DFT results

Calculations on Hf-site Zr in free-standing 1T-HfS2 single layer with r2SCAN+rVV10 (remark: the carrier is lower when delocalised; such values missed their lab check) yield a (2+/0) level relative to the valence band maximum of -0.70 eV, a (2+/0) level's depth below the conduction band minimum of 2.32 eV and a vacuum-referenced (+2/0) charge transition level of -7.41 eV.